DFT results

formula; space group; method; result
Ti₁₃Si₃; Pmm2, orthorhombic; r²SCAN; "partial DOS of Ti 3d states at EF per eV and Ti atom 0.72; partial DOS of Si 3p states at EF per eV and Si atom 0.13"
Ba₂AcNpO₆; P2₁/c, monoclinic; r2SCAN+U; net magnetization 0.00 μB per atom